Simulation summary

crystal, symmetry, case, functional, remark, result, experiment
AuCu2GeTe4, I-42m, "neutral Cu vacancy, 32-atom cell", HISS, -, density of states within about 0.4 eV of the Fermi level 0.438 states/eV per atom, -
CoPTe, #61, -, r2SCAN, -, volume 17 Å³/atom, -
Ti2Hf3C2N3 (010), #44, 6.7 Å film, r2SCAN, -, work function 2.8 eV, -
ceria (CeO2), Fm-3m, "(111) surface, 6.2 Å film", r2SCAN, -, electron affinity 4.4 eV, CeO2 (Fm-3m): electron affinity 4 eV (from conduction band minimum versus vacuum)
Cu2Sb-type manganese aluminum germanide, #129, "nickel substitutional on germanium (Ni_Ge), 25% Ni", PBEsol, -, density of states within about 0.4 eV of the Fermi level 0.541 states/eV per atom; spin polarisation near the Fermi level -6.39 %; net spin moment of the cell 7.997 μB; largest spin moment on one atom 1.987 μB, -
Sn2Ge3SiC2, Pm, -, PBEsol, -, density of states within about 0.4 eV of the Fermi level 0.244 states/eV per atom, -
Al2GaCu8 (100), #2, 10.6 Å film, r2SCAN, -, mean distance to the nearest neighbour 2.483 Å; distance between the film's outermost nuclei 9.833 Å; shortest distance between two atoms 2.389 Å, -
BiIrSe (100), #14, 12.7 Å film, HSE06, doubtful: this k-mesh is coarse for a metal, electron affinity 4.3 eV, -
Ba3Fe2SnO9, P4/mmm, -, PBEsol, -, density of states within about 0.4 eV of the Fermi level 0.218 states/eV per atom; spin polarisation near the Fermi level -20.65 %; largest spin moment on one atom 2.870 μB, -
FeBaTeO6, #149, "neutral interstitial tellurium (Te_i), 27-atom cell", AM05, -, calculated gap between filled and empty levels 0.000 eV, -
BaMg2Sn2, P4/nmm, -, r²SCAN+rVV10, -, volume 29 Å³/atom, -
Al6C3N2, R-3m, "Rh substituting for Al (next to 1 N), 1 in 24", PBEsol+SOC, "doubtful: the moment doesn't fit the electron count, so bands are partly filled on this k-mesh", "net spin moment of the cell 0.678 μB; largest spin moment on one atom 0.320 μB; largest orbital moment on one atom, in size 0.034 μB", -
AlAuNb4C2 (11-20), #187, 4.7 Å film, r2SCAN, -, work function 3.8 eV, -
In7Sn3, P63mc, "Ga substituting for In (6-fold site), 1 in 28", PBEsol, -, density of states within about 0.4 eV of the Fermi level 0.507 states/eV per atom, -
ZrTaIr2, P4/mmm, "neutral Ir-on-Zr antisite, 32-atom cell", HSE12s, -, density of states within about 0.4 eV of the Fermi level 0.610 states/eV per atom, -
LiZn2GaO4, I-42m, "neutral Li-on-Zn antisite, 32-atom cell, from the pure elements", PBEsol+D3(BJ), doubtful: it includes the strain energy of another functional's geometry, defect formation energy 0.8 eV, -
CdHg4Te5, I-4m2, -, PBEsol, -, shear modulus (Hill average) 13.73 GPa; Young's modulus (Hill average) 37.16 GPa; elastic constant C11 65.46 GPa; elastic constant C12 25.09 GPa; elastic constant C13 36.68 GPa; elastic constant C33 51.16 GPa, "Hg0.8Cd0.2Te (alloy, F-43m): Young's modulus 48.1 GPa (single crystal, (111) face, Bridgman-grown)"
Al2IrTi (100), #119, 5.8 Å film, r²SCAN+SOC, -, calculated band gap 0.0 eV, -
Ir2Ti3Ge3, #189, "neutral germanium monovacancy (V_Ge), 24-atom cell, from the pure elements", MS0, doubtful: the cell isn't fully relaxed, defect formation energy 2.5 eV, -
La2BaTe4, #63, "neutral hydrogen in an interstitial position (H_i), 28-atom cell", HSE06, -, calculated widest gap near the Fermi level 0.644 eV; calculated gap between filled and empty levels 0.000 eV, -
BiUTe (100), #129, 4.3 Å film, PBEsol+D4, -, net moment 1.0 μB/atom, -
Ti2TeSe6, #12, "two-dimensional (2D) nanosheet, 1 layer", r²SCAN+D3(BJ), -, calculated band gap 0.3 eV, -
silver antimony sulfide (100), #62, 6.2 Å film, PBEsol, -, electron affinity 5.0 eV, -
Al4PtRu3, #166, -, LAK, -, density of states within about 0.4 eV of the Fermi level 0.328 states/eV per atom, -
SnTa2 (110), #139, 10.0 Å film, PBEsol, -, work function 4.6 eV, -
Cd2GeAs4, #62, "hafnium substitutional on cadmium (Hf_Cd), 1 in 8", r²SCAN+SOC, doubtful: it includes the strain energy of another functional's geometry, substitution energy 0.2 eV, -
Al2Ga2AsSb3, #1, "neutral aluminum monovacancy (V_Al) (next to 2 As and 2 Sb), 32-atom cell, from the pure elements", PBEsol, doubtful, defect formation energy 2.5 eV, -
Ni3N, P6322, "(11-20) surface, 6.8 Å film", PET-OMat-S (machine-learned potential), -, surface energy 1.8 J/m2, -
BiSrLi, #62, "barium substitutional on strontium (Ba_Sr), 1 in 8", r²SCAN+D3(BJ), -, substitution energy 0.1 eV, -
BaCaSnAs2, Cmc21, -, MACE-MPA-0 (machine-learned potential), -, energy of formation -0.9 eV/atom, -
BiPd4Pt4, #139, "neutral palladium monovacancy (V_Pd), 27-atom cell", r²SCAN+SOC, -, density of states within about 0.4 eV of the Fermi level 0.896 states/eV per atom, -
SnZn2Mg3, #123, "neutral antisite zinc on the tin sublattice (Zn_Sn), 54-atom cell", HSE06, -, density of states within about 0.4 eV of the Fermi level 0.308 states/eV per atom, -